Simulation summary

compound; system; functional; remark; result
amorphous InGaZnO4 (cooled at 3 K/ps); "In atom (neighbours O at 2.09, 2.13, 2.24, 2.26, 2.27 and 2.29 Å; nearest metal Ga at 3.07 Å; 4.62 Å from the defect) at an O vacancy (charge +1; the missing O was bonded to 3 In; nearest metals In at 1.8 Å, In at 2.3 Å, In at 2.4 Å, Ga at 2.9 Å and Ga at 3.5 Å)"; LAK on r2SCAN geometries; "a learned potential made the glass; it may ionize in a larger cell; this form is never the stable one in HSE06"; "s-like net spin within the atom's PAW radius 0.004 electrons; l = 1 projected spin population in the atom's PAW augmentation sphere 0.001 electrons; on-site d spin population (PAW sphere) 0.000 electrons"
α-quartz O2Si; F_O–P_Si complex, charge +1, spin 1/2, about C1 symmetry, nucleus: O with 1 P at 1.55 Å and 1 Si at 1.68 Å, 1.55 Å from the atom with the most spin; DD-PBE0 on HSE06 geometries; this charge is never the stable one; "isotropic ¹⁷O hyperfine constant A_iso -40.4 MHz; electron–nuclear dipolar coupling constant T for ¹⁷O (A∥ = A_iso + 2T) -19.9 MHz; ¹⁷O quadrupole coupling constant -6.86 MHz; net unpaired spin inside the atomic Voronoi polyhedron 0.103 electrons"